hexagonal ThBeAl (P6̄2m, #189)
functional: the learned potential PET-MAD, at its own relaxed structure and not DFT's
volume V after geometry optimisation with a machine-learned force field: 19.45 Å³ per atom
ML-potential energy of formation for structures optimised with the same potential: -0.205 eV per atom
ΔE_MLIP vs. competing phases (all phases MLIP-relaxed): 111 meV/atom

hexagonal HfRh₆Si₃P (P6̄m2, #187)
functional: the learned potential PET-MAD, at its own relaxed structure and not DFT's
volume V after geometry optimisation with a machine-learned force field: 13.95 Å³ per atom
ML-potential energy of formation for structures optimised with the same potential: -0.923 eV per atom
ΔE_MLIP vs. competing phases (all phases MLIP-relaxed): 45 meV/atom

orthorhombic Ba₂Pt₂Hg (Immm, #71)
functional: the learned potential PET-MAD, at its own relaxed structure and not DFT's
volume V after geometry optimisation with a machine-learned force field: 27.03 Å³ per atom
ML-potential energy of formation for structures optimised with the same potential: -0.787 eV per atom
ΔE_MLIP vs. competing phases (all phases MLIP-relaxed): 28 meV/atom

rhombohedral Ta₂VB₄C (R3̄m, #166)
functional: the learned potential PET-OMATPES, at its own relaxed structure and not DFT's
volume V after geometry optimisation with a machine-learned force field: 9.12 Å³ per atom
ML-potential energy of formation for structures optimised with the same potential: -0.725 eV per atom
ΔE_MLIP vs. competing phases (all phases MLIP-relaxed): 6 meV/atom

tetragonal SrAuPb₃ (I4mm, #107)
functional: the learned potential PET-MAD, at its own relaxed structure and not DFT's
volume V after geometry optimisation with a machine-learned force field: 31.73 Å³ per atom
ML-potential energy of formation for structures optimised with the same potential: -0.346 eV per atom
ΔE_MLIP vs. competing phases (all phases MLIP-relaxed): 71 meV/atom

hexagonal BaTc₆As₆ (P6̄, #174)
functional: the learned potential PET-MAD, at its own relaxed structure and not DFT's
volume V after geometry optimisation with a machine-learned force field: 22.90 Å³ per atom
ML-potential energy of formation for structures optimised with the same potential: -0.343 eV per atom
ΔE_MLIP vs. competing phases (all phases MLIP-relaxed): 138 meV/atom

hexagonal Cs₂Pt₃Ge₃ (P6̄m2, #187)
functional: the learned potential PET-MAD, at its own relaxed structure and not DFT's
volume V after geometry optimisation with a machine-learned force field: 28.40 Å³ per atom
ML-potential energy of formation for structures optimised with the same potential: -0.421 eV per atom
ΔE_MLIP vs. competing phases (all phases MLIP-relaxed): 112 meV/atom

tetragonal Au₂Zn₂Sb (I4/mmm, #139)
functional: the learned potential PET-MAD, at its own relaxed structure and not DFT's
volume V after geometry optimisation with a machine-learned force field: 18.76 Å³ per atom
ML-potential energy of formation for structures optimised with the same potential: -0.062 eV per atom
ΔE_MLIP vs. competing phases (all phases MLIP-relaxed): 133 meV/atom

tetragonal CaBi₂Th₂Te₃ (I4/mmm, #139)
functional: the learned potential PET-MAD, at its own relaxed structure and not DFT's
volume V after geometry optimisation with a machine-learned force field: 32.10 Å³ per atom
ML-potential energy of formation for structures optimised with the same potential: -1.231 eV per atom
ΔE_MLIP vs. competing phases (all phases MLIP-relaxed): 84 meV/atom

Tc7GaN2 (P-6m2)
functional: the learned potential PET-MAD, at its own relaxed structure and not DFT's
volume V after geometry optimisation with a machine-learned force field: 12.55 Å³ per atom
ML-potential energy of formation for structures optimised with the same potential: -0.095 eV per atom
ΔE_MLIP vs. competing phases (all phases MLIP-relaxed): 126 meV/atom

hexagonal Be₂GaN (P6₃/mmc, #194)
functional: the learned potential PET-MAD, at its own relaxed structure and not DFT's
volume V after geometry optimisation with a machine-learned force field: 9.60 Å³ per atom
ML-potential energy of formation for structures optimised with the same potential: -0.465 eV per atom
ΔE_MLIP vs. competing phases (all phases MLIP-relaxed): 295 meV/atom

monoclinic ordered BiAcI₀.₅Br₀.₅ (P2₁/m, #11)
functional: the learned potential PET-MAD, at its own relaxed structure and not DFT's
volume V after geometry optimisation with a machine-learned force field: 38.76 Å³ per atom
ML-potential energy of formation for structures optimised with the same potential: -1.409 eV per atom
ΔE_MLIP vs. competing phases (all phases MLIP-relaxed): 32 meV/atom